DFT results

crystal; space group; case; method; remark; result
cubic gallium phosphide (GaP); F-43m, no. 216; in shear on (111) along [11-2], other stresses relaxed; PBEsol; "the same calculation in r2SCAN missed its lab check; another distortion may set in much earlier"; theoretical shear strength at the first true-stress peak 6.62 GPa
hexagonal hafnium diboride (HfB2); P6/mmm, no. 191; AlB2-type structure, in shear on (10-10) along [-12-10], other stresses relaxed; RPBE; the same calculation in r2SCAN missed its lab check; theoretical shear strength at the first true-stress peak 38.4 GPa
tetragonal BTO (BaTiO3); P4mm, no. 99; tetragonal perovskite structure, in shear on (010) along [101], other stresses relaxed; r²SCAN; "this method missed its lab check; in r2SCAN the structure is unstable, or nearly so, even before it's strained; the structure may change to another form before the highest stress; the functionals may not fail in the same way; earlier instabilities weren't tested; the crystal gives way abruptly"; theoretical shear strength at the first true-stress peak 12.3 GPa
germanium (Ge); Fd-3m, no. 227; ordered alloy with Zn substituting for 1 of 16 Ge atoms, neutral Ge15Zn cell of symmetry F-43m, in shear on (111) along [11-2], other stresses relaxed; HSE06 on r2SCAN geometries; "not checked against measurements; a rough estimate, from a coarse k-mesh; earlier instabilities weren't tested"; τ_ideal (est. at r2SCAN γ_peak) 5.69 GPa
cubic CuZn; Pm-3m, no. 221; in shear on (112) along [-1-11], other stresses relaxed; r²SCAN; "this method missed its lab check; so low a stress is rough, and there may be a later peak"; "theoretical shear strength at the first true-stress peak 0.61 GPa; ideal-strength-to-shear-modulus ratio 0.051"
ZnTe; F-43m; in shear on (111) along [1-10], other stresses relaxed; r²SCAN; "this method missed its lab check; another distortion may set in much earlier"; "theoretical shear strength at the first true-stress peak 4.25 GPa; ideal-strength-to-shear-modulus ratio 0.212"
GaSb; F-43m; in shear on (001) along [100], other stresses relaxed; r²SCAN; this method missed its lab check; "theoretical shear strength at the first true-stress peak 7.80 GPa; ideal-strength-to-shear-modulus ratio 0.180"
orthorhombic hafnium disilicide (HfSi2); Cmcm, no. 63; C49 structure, axes c < a < b, in shear on (010) along [100], other stresses relaxed; r²SCAN; this method missed its lab check; "theoretical shear strength at the first true-stress peak 15.8 GPa; ideal-strength-to-shear-modulus ratio 0.133"
hexagonal titanium disilicide (TiSi2); P6_222, no. 180; C40 structure, in shear on (11-21) along [-12-1-3], other stresses relaxed; r²SCAN; this method missed its lab check; "theoretical shear strength at the first true-stress peak 16.5 GPa; ideal-strength-to-shear-modulus ratio 0.133"
cubic tungsten (W); Pm-3n, no. 223; A15 structure, in shear on (001) along [110], other stresses relaxed; r²SCAN; "this method missed its lab check; the structure may change to another form before the highest stress; in r2SCAN an instability sets in before the peak"; "theoretical shear strength at the first true-stress peak 23.2 GPa; ideal-strength-to-shear-modulus ratio 0.215"
tetragonal iridium oxide (IrO2); P4_2/mnm, no. 136; rutile-type structure, in shear on (001) along [010], other stresses relaxed; PBEsol; the same calculation in r2SCAN missed its lab check; theoretical shear strength at the first true-stress peak 35.2 GPa
orthorhombic platinum silicide (PtSi); Pnma, no. 62; MnP-type structure, axes b < a < c, in shear on (101) along [010], other stresses relaxed; r²SCAN; "this method missed its lab check; in r2SCAN the structure is unstable, or nearly so, even before it's strained; earlier instabilities weren't tested"; theoretical shear strength at the first true-stress peak 6.51 GPa
Si; P63/mmc; hexagonal-diamond structure, in shear on (0001) along [1-100], other stresses relaxed; HSE06 on r2SCAN geometries; the same calculation in r2SCAN missed its lab check; τ_ideal (est. at r2SCAN γ_peak) 11.0 GPa